DFT results

Formula  Symmetry  System  Method  Remark  Result
α-quartz silicon(IV) oxide  #154  Na in an interstitial position (Naᵢ), charge 0, spin 1/2, about C1 symmetry, nucleus: O with 2 Si at 1.60 to 1.61 Å, 3.75 Å from the atom with the most spin  DD-PBE0 on HSE06 geometries  this charge is never the stable one  ¹⁷O hyperfine coupling (Axx + Ayy + Azz)/3 -10.2 MHz; uniaxial hyperfine constant b of the oxygen-17 nucleus (A∥ = a + 2b) -1.00 MHz; ¹⁷O CQ -5.57 MHz; spin density integrated over the atom's Voronoi cell 0.026 electrons
monoclinic hafnium(IV) oxide  #14  Ru at the Hf position (Ru_Hf), charge -1, spin 1/2, about C1 symmetry, nucleus: O with 3 Hf at 2.13 to 2.23 Å and 1 Ru at 2.23 Å, 2.23 Å from the atom with the most spin  DD-PBE0 on HSE06 geometries  -  ¹⁷O hyperfine coupling (Axx + Ayy + Azz)/3 -6.46 MHz; uniaxial hyperfine constant b of the oxygen-17 nucleus (A∥ = a + 2b) -2.12 MHz; ¹⁷O CQ -1.99 MHz; spin density integrated over the atom's Voronoi cell 0.011 electrons
monoclinic ZrO2  P21/c  Sn on Zr's site, charge +1, spin 1/2, about C1 symmetry, nucleus: O with 2 Zr at 2.07 to 2.10 Å and 1 Sn at 2.11 Å, 2.71 Å from the atom with the most spin  PBEsol on HSE06 geometries  -  ¹⁷O hyperfine coupling (Axx + Ayy + Azz)/3 -3.44 MHz; uniaxial hyperfine constant b of the oxygen-17 nucleus (A∥ = a + 2b) -11.1 MHz; ¹⁷O CQ -1.13 MHz; spin density integrated over the atom's Voronoi cell 0.070 electrons
alpha-Al2O3  R-3c  interstitial N, charge +1, spin 1, about C1 symmetry, nucleus: O with 4 Al at 1.87 to 1.99 Å, 2.47 Å from the atom with the most spin  PBEsol on HSE06 geometries  a lower, rearranged state exists; the ground state is unsure  ¹⁷O hyperfine coupling (Axx + Ayy + Azz)/3 -7.83 MHz; uniaxial hyperfine constant b of the oxygen-17 nucleus (A∥ = a + 2b) -4.97 MHz; ¹⁷O CQ 2.04 MHz; spin density integrated over the atom's Voronoi cell 0.057 electrons
monoclinic hafnium zirconate  #7  C at the O position (C_O), polar orthorhombic phase, Hf and Zr in alternate (001) planes, charge +1, spin 1/2, on the O site with 2 Hf and 2 Zr at a mean 2.19 Å, about C1 symmetry, nucleus: O with 1 C at 1.43 Å, 2 Zr at 2.14 to 2.17 Å and 2 Hf at 2.72 to 2.75 Å, 1.43 Å from the atom with the most spin  PBEsol on HSE06 geometries  this charge is never the stable one  ¹⁷O hyperfine coupling (Axx + Ayy + Azz)/3 -5.43 MHz; uniaxial hyperfine constant b of the oxygen-17 nucleus (A∥ = a + 2b) -18.9 MHz; ¹⁷O CQ -7.16 MHz; spin density integrated over the atom's Voronoi cell 0.114 electrons
bixbyite In2O3  Ia-3  F on O's site next to a vacancy of In, charge -1, spin 1/2, on the In site with 6 O at a mean 2.19 Å, about C1 symmetry, nucleus: O with 3 In at 2.10 to 2.11 Å, 2.99 Å from the atom with the most spin  hybrid DFT (HSE06)  this charge is never the stable one  ¹⁷O hyperfine coupling (Axx + Ayy + Azz)/3 -5.32 MHz; uniaxial hyperfine constant b of the oxygen-17 nucleus (A∥ = a + 2b) -4.79 MHz; ¹⁷O CQ 3.83 MHz; EFG asymmetry parameter η 0.12; spin density integrated over the atom's Voronoi cell 0.025 electrons; net s-electron spin within the atom's projector augmented-wave sphere 0.001 electrons
beta-gallium sesquioxide  #12  Co at the Ga position (Co_Ga), charge -1, spin 3/2, on the Ga site with 6 O at a mean 2.00 Å, about Cs symmetry, nucleus: O with 2 Ga at 1.81 Å and 1 Co at 2.00 Å, 2.0 Å from the atom with the most spin  DD-PBE0 on HSE06 geometries  -  ¹⁷O hyperfine coupling (Axx + Ayy + Azz)/3 -17.4 MHz; uniaxial hyperfine constant b of the oxygen-17 nucleus (A∥ = a + 2b) -1.68 MHz; ¹⁷O CQ 5.84 MHz; spin density integrated over the atom's Voronoi cell 0.043 electrons
hafnon (hafnium(IV) silicate)  -  N at the O position (N_O), charge +3, spin 1, about C1 symmetry, nucleus: O with 1 Si at 1.63 Å and 2 Hf at 2.14 to 2.26 Å, 2.5 Å from the atom with the most spin  PBEsol on HSE06 geometries  this charge is never the stable one; a lower, rearranged state exists  ¹⁷O hyperfine coupling (Axx + Ayy + Azz)/3 -7.83 MHz; uniaxial hyperfine constant b of the oxygen-17 nucleus (A∥ = a + 2b) -6.10 MHz; ¹⁷O CQ -2.30 MHz; spin density integrated over the atom's Voronoi cell 0.072 electrons
rutile titanium(IV) oxide  -  W at the Ti position (W_Ti), charge +1, spin 1/2, about D2h symmetry, nucleus: O with 2 Ti at 1.96 to 2.00 Å and 1 W at 1.98 Å, 1.98 Å from the atom with the most spin, mean of 4 alike  r2SCAN on HSE06 geometries  in a test radical the isotropic part was over 25% off the all-electron value  ¹⁷O hyperfine coupling (Axx + Ayy + Azz)/3 -0.55 MHz; uniaxial hyperfine constant b of the oxygen-17 nucleus (A∥ = a + 2b) -5.04 MHz
monoclinic indium gallium zinc oxide  #10  Os at the Ga position (Os_Ga), Ga and Zn ordered in rows, charge +2, spin 1/2, about Cs symmetry, nucleus: O with 1 Os at 1.98 Å and 3 In at 2.25 to 2.28 Å, 1.98 Å from the atom with the most spin  PBEsol on HSE06 geometries  -  ¹⁷O hyperfine coupling (Axx + Ayy + Azz)/3 0.40 MHz; uniaxial hyperfine constant b of the oxygen-17 nucleus (A∥ = a + 2b) -9.05 MHz; ¹⁷O CQ -3.24 MHz; spin density integrated over the atom's Voronoi cell 0.070 electrons
wurtzite zinc monoxide  #186  Ag at the Zn position (Ag_Zn), charge 0, spin 1/2, about C3v symmetry, nucleus: O with 4 Zn at 1.98 to 2.00 Å, 3.17 Å from the atom with the most spin  r2SCAN on HSE06 geometries  in a test radical the isotropic part was over 25% off the all-electron value  ¹⁷O hyperfine coupling (Axx + Ayy + Azz)/3 -4.82 MHz; uniaxial hyperfine constant b of the oxygen-17 nucleus (A∥ = a + 2b) -0.54 MHz
periclase (magnesium monoxide)  -  vacancy on the Mg sublattice (V_Mg), charge -1, spin 1/2, about C4v symmetry, nucleus: O with 5 Mg at 1.99 to 2.06 Å, 3.06 Å from the atom with the most spin, mean of 4 alike  hybrid DFT (HSE06)  HSE06, which gave the structure, may spread the hole too far  ¹⁷O hyperfine coupling (Axx + Ayy + Azz)/3 -2.94 MHz; uniaxial hyperfine constant b of the oxygen-17 nucleus (A∥ = a + 2b) -5.20 MHz; ¹⁷O CQ 1.16 MHz; EFG asymmetry parameter η 0.42; spin density integrated over the atom's Voronoi cell 0.029 electrons; net s-electron spin within the atom's projector augmented-wave sphere 0.001 electrons